Simulation summary

Task: estimate the OFR2 result for Sr2Al3Zn [R-3m].
Answer: density of states within about 0.2 eV of the Fermi level 0.547 states/eV per atom

Q: What does PET-MAD-S 1.6 (machine-learned potential) give for Sr2Ag3Al [Cm]?
A: The lowest optical phonon at the zone centre (negative if imaginary) is 61.10 cm⁻¹.

Task: estimate the r2SCAN result for Sc5In [P-62m].
Answer: resistivity times mean free path, ρλ (along c) 9.397 10⁻¹⁶ Ω m²

Task: estimate the DD-r2SCANH result for RbCaSbI6 [P312] (-0.75% biaxial strain in the (0001) plane).
Answer: calculated smallest direct gap 4.178 eV

Q: What does WC give for MgHfF6 [C2/m]?
A: The calculated smallest direct gap is 7.644 eV.

Q: What does optB88-vdW give for TiNi2Pb [Fm-3m]?
A: The volume is 15.0 Å³ per atom.

Task: estimate the PBEsol result for CaGa2S4 [Cccm].
Answer: energy of formation -1.16 eV per atom

Task: estimate the HSE06 result for CaFe2S4 [I4/m].
Answer: density 2.807 g/cm³, mean distance to the nearest neighbour 2.346 Å, lattice constant a 7.561 Å, lattice constant c 5.796 Å and mean distance from the Ca site to its 12 nearest neighbours 3.642 Å

Task: estimate the SevenNet-0 (machine-learned potential) result for Ti4ZnC2S [P-6m2].
Answer: energy of formation -0.99 eV per atom

Q: What does r2SCAN give for Cd2Sn2S3Se [Cm] (remark: doubtful)?
A: The hole mass (harmonic mean over directions) is 0.773 m_e.

Q: What does PBEsol on HSE06 bands + spin-orbit coupling give for SrCaAgP [F-43m]?
A: The electron mobility at 300 K (mean over directions) is 394.4 cm²/(V s) and the hole mobility at 300 K (mean over directions) is 909.7 cm²/(V s).

Task: estimate the BEEF-vdW result for Ba2CoSn [R3m].
Answer: calculated band gap 0.00 eV

Task: estimate the HSE06+D3(BJ) result for Mo3S3SeTe2 [Cm] (remark: doubtful: it includes the strain energy of another functional's geometry).
Answer: energy of formation -0.73 eV per atom

Task: estimate the AM05 result for RhNi3 [I4/mmm] (on the lattice of CoNi3).
Answer: calculated band gap 0.00 eV

Q: What does HSE06 give for EuAgSeF [P4/nmm] (+2% uniaxial strain along [110])?
A: The largest spin moment on one atom is 6.877 μB, the energy relative to the unstrained cell is 1.543 meV/atom and the uniaxial stress, positive in tension is 1.199 GPa.

Q: What does EAM (force field) give for MoPt2Au2 [P-3m1]?
A: The shear modulus (Hill average) is 32.14 GPa, the Young's modulus (Hill average) is 91.11 GPa, the elastic constant C11 is 238.9 GPa, the elastic constant C12 is 173.2 GPa, the elastic constant C13 is 142.4 GPa and the elastic constant C33 is 264.5 GPa.

Q: What does HSE06 give for Ca6MgCd3InGa [I4mm]?
A: The volume is 28.5 Å³ per atom.

Q: What does PET-MAD-S 1.6 (machine-learned potential) give for Heusler alloy TiRu2Ge?
A: The lowest optical phonon at the zone centre (negative if imaginary) is 196.5 cm⁻¹.

Q: What does MGGAC give for MgAg2SnSe4 [P-42m] (-1.5% uniaxial strain along [001])?
A: The calculated smallest direct gap is 0.922 eV.

Q: What does HSE06 give for Pd5Pt [P4/mmm] (remark: without LO-TO splitting)?
A: The top optical phonon is 222 cm⁻¹.

Task: estimate the PBEsol result for ordered Sc0.5Ga0.5N [Pmc2_1].
Answer: density 4.684 g/cm³, mean distance to the nearest neighbour 1.978 Å, lattice constant a 3.351 Å, lattice constant b 5.921 Å and lattice constant c 5.100 Å

Q: What does HSE06 give for VGeAs [I4mm]?
A: The volume is 14.3 Å³ per atom.

Measurements on AlAs (F-43m) find a band gap of 2.16 eV (298 K).
Q: What does TASK give for zinc-blende AlAs [F-43m]?
A: The calculated band gap is 2.46 eV.

Task: estimate the AM05 result for Y2Co3Al [R-3m].
Answer: density of states within about 0.2 eV of the Fermi level 1.008 states/eV per atom

Q: What does r2SCAN give for Ca2V2O7 [P-1] (+2% biaxial strain in the (001) plane)?
A: The longest distance from O to its first shell of neighbours is 1.862 Å and the strain normal to the (001) plane is -1.370 %.

Task: estimate the HISS result for Pb4SSe2Te [Cmmm] (remark: doubtful).
Answer: mean electron mass 0.15 electron masses

Task: estimate the r2SCAN result for Ba2HgO3 [R-3m].
Answer: lattice constant a 4.026 Å, lattice constant c 29.17 Å, density 6.366 g/cm³ and mean distance to the nearest neighbour 2.348 Å

Q: What does r2SCAN give for SrFe2Sb2 [P-3m1]?
A: The density of states within about 0.2 eV of the Fermi level is 0.617 states/eV per atom, the spin polarisation near the Fermi level is -33.48 % and the largest spin moment on one atom is 3.044 μB.

Task: estimate the HSE06 result for ordered ZnSe0.8Te0.2 [I-4m2] (+1% biaxial strain in the (100) plane).
Answer: lattice constant c 29.17 Å, density 5.201 g/cm³, mean distance to the nearest neighbour 2.502 Å, shortest distance from Te to its first shell of neighbours 2.623 Å, longest distance from Te to its first shell of neighbours 2.630 Å and strain normal to the (100) plane -0.684 %

Task: estimate the PBEsol result for V3Cr [P4/mmm].
Answer: density of states within about 0.2 eV of the Fermi level 1.410 states/eV per atom, mean Fermi velocity 3.762 10⁵ m/s, elastic constant C11 322.6 GPa, elastic constant C12 164.8 GPa, elastic constant C13 159.4 GPa and elastic constant C33 321.8 GPa

Q: What does r2SCAN give for TaInS2 [P-6m2] (+2.4% uniaxial strain along [0001])?
A: The density of states within about 0.2 eV of the Fermi level is 0.371 states/eV per atom, the mean Fermi velocity is 5.356 10⁵ m/s, the Drude plasma energy (mean over directions) is 3.965 eV, the Drude plasma energy (in the basal plane) is 4.375 eV, the Drude plasma energy (along c) is 2.980 eV and the resistivity times mean free path, ρλ (mean over directions) is 20.45 10⁻¹⁶ Ω m².

Task: estimate the HSE06 result for Hf2ZrRh6Ga3 [Immm].
Answer: volume 15.3 Å³ per atom